First-principles data

Pt$_3$Co$_3$Fe$_2$ (space group P$\bar{4}$m2), +1.2% uniaxial strain along [001] by PBE -> DOS within ~0.2 eV of E$_F$ 0.827 states/eV per atom, spin polarisation near the Fermi level -57.76 %, largest atomic spin magnetic moment 2.992 μB, strain energy E$_s$ 0.919 meV/atom, applied uniaxial stress (σ > 0 for tension) 1.890 GPa